Calculations on V_In close to the interface of HfO$_2$ and In-terminated InAs(001) (0.2 Å into the InAs from interface 2, the lower cation-terminated (001) face of InAs against HfO2, at a site bonded to 2 As + 3 O) with DFT-HSE06 (remark: one site in one model; the defect moves or rebonds away from this site) yield a total spin magnetic moment (q = -3) of 0.00 μ_B and a shortest distance between O atoms on opposite sides of the vacancy, charge state -3 of 2.53 Å. Calculations on (Si2O)≡Si• + F near the interface of Hf$_{0.5}$Zr$_{0.5}$O$_2$/SiO$_2$ on Si(001) (0.5 Å into the Si from interface 4, the lower (001) face of Si against SiO2) with DFT-HSE06 (remark: one site in one model) yield a total spin magnetic moment (q = 0) of 0.00 μ_B, a nearest-neighbour distance of the F atom (F–Si), q = 0 of 1.597 Å and an intrinsic atomic orbital (IAO) partial charge of F in charge state 0 of -0.54 e. With HSE06-D3(BJ) on r2SCAN+rVV10 geometries, we obtain for one H atom on free-standing single-layer 1H-MoS$_2$ bearing one top-face O-for-S substitution (where it lands from above) a total m$_{spin}$ of 1 μ_B, a m$_{opp}$,max within the PAW sphere of 0.11 μ_B, a m$_{max}$ in the PAW sphere of 0.47 μ_B and a theoretical HOMO–LUMO gap at the Γ point in a periodic sheet of 81 atoms of 0.48 eV. Calculations on interstitial Zn near the interface of amorphous Al2O3 on amorphous InGa3Zn2O8 (1.6 Å into the amorphous Al2O3 from interface 2, bonded to 4 O at charge +2) with DFT-HSE06 (remark: one site in one model) yield a total spin magnetic moment (q = +2) of 0.00 μ_B, a nearest-neighbour distance of the Zn atom (Zn–O), q = +2 of 1.997 Å and an intrinsic atomic orbital (IAO) partial charge of Zn in charge state +2 of 1.56 e. With DFT-HSE06, we obtain for H-containing S_C complex near the SiO$_2$/4H-SiC(11$\bar{2}$0) interface (2.2 Å into the 4H-SiC from interface 1) (remark: one site in one model) a total spin magnetic moment (q = +2) of 1 μ_B and a max. Hirshfeld spin per atom (C, q = +2) of 0.55 μ_B. Calculations on the O interstitial at SiO$_2$/polar Al$_{0.25}$Ga$_{0.75}$N interfaces (0.3 Å into the amorphous SiO2 from interface 2, the N face, (000-1), of Al0.25Ga0.75N against SiO2, bonded to 1 Ga + 1 O + 1 Si at charge +2, bonded to 1 Ga + 1 Si at charge -2) with DFT-HSE06 (remark: one site in one model; the defect moves or rebonds away from this site) yield a total spin magnetic moment (q = +1) of 1 μ_B, a nearest-neighbour distance of the O atom (O–Si), q = +1 of 1.650 Å, an intrinsic atomic orbital (IAO) partial charge of O in charge state +1 of -0.68 e and a max. Hirshfeld spin per atom (O, q = +1) of 0.53 μ_B. Calculations on a near-interface V_As in a pseudomorphic Al$_{0.25}$Ga$_{0.75}$As/GaAs(001) heterostructure (2.1 Å into the Al0.25Ga0.75As from interface 1, at a site bonded to 1 Al + 3 Ga) with DFT-HSE06 (remark: one site in one model) yield a total spin magnetic moment (q = -3) of 0.00 μ_B and a shortest Al-Ga internuclear distance across the vacancy with the defect in charge state -3 of 2.59 Å. Calculations on an O vacancy with 2 H atoms added near the interface between SiO$_2$ and the polar faces of GaN (1.4 Å into the amorphous SiO2 from interface 2, the N face, (000-1), of GaN against SiO2) with DFT-HSE06 (remark: one site in one model; the passivant doesn't stay bonded at the defect; the defect moves or rebonds away from this site) yield a total spin magnetic moment (q = +3) of 1 μ_B and a max. Hirshfeld spin per atom (Ga, q = +3) of 0.57 μ_B.